Calculated properties

W7Mo5 (Cmmm); v2-sregTM; density of states N(E) averaged over approximately EF ± 0.4 eV 0.546 states/eV per atom
Pt6Ir4AlCo (Amm2); N12 (remark: not the ground state); net spin moment 0.21 μB/atom
BaSr (Fd-3m), (311) surface, 11.5 Å film; GGA-PBEsol; density of states N(E) averaged over approximately EF ± 0.2 eV 1.509 states/eV per atom
Be1 Mg4 S4 Se2 Zn1 (Amm2, No. 38); GGA-PBEsol (remark: doubtful: the cell and its end members may not have kept one structure); mixing energy relative to Mg2ZnS2Se and Mg2BeS2Se in the I4mm structure 1.704 meV/atom